Simulation summary

Task: estimate the LDA result for a sheet of 2H-TaS2 (space group P63/mmc) (5 layers).
Answer: mean density of states in a window of roughly ±0.2 eV centred on E$_{F}$ 0.755 states/eV per atom